Computed values

* Zr (P63/mmc): r2SCAN meta-GGA lattice constant a 3.246 Å, lattice constant c 5.153 Å
* (Sr, Ge) co-doped layered hexagonal GaN with 8.33% Sr and 8.33% Ge on the cation sites, layers held flat, cell and ions relaxed to zero stress, single Ga40Sr4Ge4N48 SQS cell: r2SCAN+rVV10 (remark: not checked against measurements) lattice constant a 3.394 Å, lattice constant c 4.670 Å
* layered hexagonal (held flat) ZnO with Na on 8.33% of the cation sites and Al on 8.33% of the cation sites, stress-free, one quasi-random Zn40Na4Al4O48 cell: GGA-PBEsol (remark: not checked against measurements) lattice constant a 3.440 Å, lattice constant c 4.404 Å
* perovskite BaTiO3 with 2 Nd for Ba and 1 Ba vacancy in 8 formula units, lowest arrangement found, stress-free, space group P4mm, pseudocubic axes a ≤ b ≤ c: r2SCAN+rVV10 (remark: not checked against measurements) lattice constant a 3.923 Å, lattice constant b 3.923 Å, lattice constant c 3.994 Å, volume per formula unit 61.46 Å³, mean bond angle at the anions that join octahedra 169.9 degrees
* (Ca, Ti) co-doped layered hexagonal AlN with 8.33% Ca and 8.33% Ti on the cation sites, layers held flat, epitaxial constraint: wurtzite-phase (0001), biaxial strain -1%, single quasirandom configuration, Al40Ca4Ti4N48: r2SCAN meta-GGA (remark: not checked against measurements) lattice constant a 3.152 Å, lattice constant c 4.548 Å
* perovskite CaTiO3 with 1 Zn for Ti and 2 Nb for Ti in 8 formula units, lowest arrangement found, stress-free, space group P1, pseudocubic axes a ≤ b ≤ c: r2SCAN+rVV10 (remark: not checked against measurements) lattice constant a 3.832 Å, lattice constant b 3.845 Å, lattice constant c 3.860 Å, volume per formula unit 56.87 Å³, mean bond angle at the anions that join octahedra 152.0 degrees, largest deviation of a cell angle from 90° 1.4 degrees
* 16-formula-unit rock-salt MgO supercell with 1 Ti_Mg and 2 Li_Mg, lowest-energy configuration found, zero stress, space group I4/mmm, pseudocubic axes with a ≤ b ≤ c: GGA-PBEsol (remark: not checked against measurements) lattice constant a 4.177 Å, lattice constant b 4.215 Å, lattice constant c 4.215 Å, volume per formula unit 18.55 Å³
* perovskite SrTiO3 with 4 Ba for Sr in 8 formula units, one quasi-random cell, (111) film clamped to the lattice of SrRuO3, space group Cc, pseudocubic axes a ≤ b ≤ c: r2SCAN+rVV10 (remark: not checked against measurements; for one orientation of the dopants) lattice constant a 3.930 Å, lattice constant b 3.930 Å, lattice constant c 3.932 Å, volume per formula unit 60.73 Å³, mean bond angle at the anions that join octahedra 174.8 degrees, largest deviation of a cell angle from 90° 0.6 degrees
* rock-salt MgO with 2 Al on Mg sites and 2 N on O sites in a 16-formula-unit supercell, lowest arrangement found, stress-free, space group Fmmm, pseudocubic axes a ≤ b ≤ c: DFT-LDA (remark: not checked against measurements) lattice constant a 4.152 Å, lattice constant b 4.152 Å, lattice constant c 4.152 Å, volume per formula unit 17.89 Å³, largest deviation of a cell angle from 90° 0.2 degrees
* Sr-substituted Zn0.67Mg0.33O in the layered hexagonal phase, kept flat, with Sr at 16.7% cation-site occupancy, cell and ions relaxed to zero stress, single Zn24Mg16Sr8O48 SQS cell: DFT-LDA (remark: not checked against measurements) lattice constant a 3.529 Å, lattice constant c 4.457 Å
* Si/Ce co-substituted Pca2₁ HfO2 (Si on 3.12% of cation sites, Ce on 3.12% of cation sites), cell and ions relaxed to zero stress, single Hf30SiCeO64 SQS cell: HSE06 hybrid DFT (remark: not checked against measurements) lattice constant a 5.271 Å, lattice constant b 5.029 Å, lattice constant c 5.063 Å
* rock salt-type AlN:Ca,Sn (4.17% Ca, 4.17% Sn, relative to all cations), cell and ions relaxed to zero stress, single Al44Ca2Sn2N48 SQS cell: r2SCAN+rVV10 (remark: not checked against measurements) lattice constant a 4.103 Å
* perovskite phase of LaLuO3, P-1 phase, (110) film, biaxial strain of 0%, a ≤ b in pseudocubic notation: GGA-PBEsol (remark: not checked against measurements) lattice constant a 4.135 Å, lattice constant b 4.140 Å, lattice constant c 4.138 Å, volume per formula unit 70.82 Å³, mean bond angle at the anions that join octahedra 142.4 degrees, largest deviation of a cell angle from 90° 0.9 degrees
* zinc blende GaN with Be on 12.5% of the cation sites and Ge on 12.5% of the cation sites, stress-free, one quasi-random Ga36Be6Ge6N48 cell: GGA-PBEsol (remark: not checked against measurements) lattice constant a 4.428 Å
* wurtzite ZnO with Li on 4.17% of the cation sites and compensating vacancies on 2.08% of the O sites, stress-free, one quasi-random Zn46Li2O47 cell: r2SCAN+rVV10 (remark: not checked against measurements) lattice constant a 3.230 Å, lattice constant c 5.193 Å
* SrTiO3 (perovskite, 8 f.u. cell, 2 Ca in place of Sr, 2 Hf in place of Ti), one SQS realization, zero-stress geometry, s.g. P1, a ≤ b ≤ c in pseudocubic notation: GGA-PBEsol (remark: not checked against measurements) lattice constant a 3.909 Å, lattice constant b 3.909 Å, lattice constant c 3.959 Å, volume per formula unit 60.51 Å³